Task: estimate the r2SCAN result for Cs4RbKSb2 (P-6m2).
Answer: harmonic mean of the directional hole effective masses 1.418 m₀